Computed values

Within DD-PBE0 on HSE06 geometries, the Fe(Ga)-Zn(Ga) associate in beta-Ga2O3 (charge 0, spin 2, on the Ga site with 4 O at a mean 1.84 Å and the Ga site with 6 O at a mean 2.00 Å, about C1 symmetry, nucleus: O with 2 Ga at 1.85 to 1.86 Å and 1 Fe at 1.92 Å, 1.92 Å from the atom with the most spin) is found to have an isotropic ¹⁷O hyperfine coupling a of -13.4 MHz, an axial ¹⁷O hyperfine coupling b (A∥ = a + 2b) of 1.49 MHz, a quadrupole coupling eQVzz/h of ¹⁷O of 6.58 MHz and a net spin on the atom (in its Voronoi cell) of 0.069 electrons.
Within B3LYP-D4/C-PCM, the third transition state in the aqueous cleavage of the Si-O bond of Si(OH)3-OAl(OH)2(H2O) (a cluster model of a silicate of Al) by HF with H3O⁺ (3 further explicit waters, etchant at 1 mol/L, its parts already together, associative path; at this point: Si-O breaks) is found to have a Si-O distance (bond to the leaving group) of 2.886 Å and a magnitude of the imaginary frequency of 52 cm-1.
interstitial H in non-crystalline In-Ge oxide of metal ratio In:Ge = 5:1 (155-atom sample no. 1) was studied in r²SCAN (remark: a learned potential made the glass; the activation energy is too high, to judge by measurements on In-Ga-Zn oxides), where its long-range migration barrier from the deepest site (charge +1) equals 0.94 eV.
The Mg(Si)-P(C) associate in 4H-SiC [P63mc] (4H polytype, charge 0, spin 1/2, on the quasi-cubic site of C and the quasi-cubic site of Si, about Cs symmetry, nucleus: P with 3 Si at 2.13 to 2.15 Å and 1 Mg at 2.34 Å, part of the defect, 3.22 Å from the atom with the most spin) was studied in HSE06 (remark: rough, as it's sensitive to the k-mesh; the isotropic part lacks core polarization), where its principal ³¹P hyperfine value (smallest in size) equals 42.6 MHz, its principal ³¹P hyperfine value (middle in size) equals 43.9 MHz and its principal ³¹P hyperfine value (largest in size) equals 87.0 MHz.
Within r²SCAN+rVV10, the etch step *TiI + *I → TiI2(g) (the Ti is an adatom, and takes I from the terrace) on Ti(0001) with 3.4×10¹⁴ cm⁻² I adsorbed on the terrace (1.19 nm² cell) (remark: r2SCAN+rVV10's magnetism here may be an artefact; the saddle may be that of another motion) is found to have a zero-point correction to the activation barrier of 0.01 eV.
The Y(Hf)-V(O) associate in zircon-type HfSiO4 (charge 0, spin 1/2, about Cs symmetry, nucleus: Y with 7 O at 2.17 to 2.36 Å, part of the defect, 3.66 Å from the atom with the most spin) was studied in HSE06 (remark: this charge is never the stable one; the isotropic part lacks core polarization), where its principal ⁸⁹Y hyperfine value (smallest in size) equals -8.19 MHz, its principal ⁸⁹Y hyperfine value (middle in size) equals -8.47 MHz and its principal ⁸⁹Y hyperfine value (largest in size) equals -15.6 MHz.
Within PBEsol, the polar Pca2₁ phase of HfO2 with 3.12 cat.% Y and H on 1.56% of anion sites (stress-free, one quasi-random Hf31YO63H cell) (remark: not checked against measurements) is found to have a Hill bulk modulus of 218 GPa and a Hill shear modulus of 110 GPa.
The V(O)-V(O) associate in quartz (SiO2) [P3221] (net spin 0 μB at charge +2 and 1 μB at charge +1) was studied in HSE06 (remark: one charge is never the lowest (negative U); an unsure charge correction; such values missed their lab check), where its emission width at 0 K (hole capture at charge +1) equals 0.66 eV.